## gaseous SiF(OH)3⁺, doublet, cation of: fluorotrihydroxysilane
ωB97X-D3(BJ) results
widest angle at silicon between two Si–O bonds: 114 °

## gaseous SiCl(OMe)3⁺, doublet, cation of: chlorotrimethoxysilane
ωB97X-D3(BJ) results
widest angle at silicon between two Si–O bonds: 116 °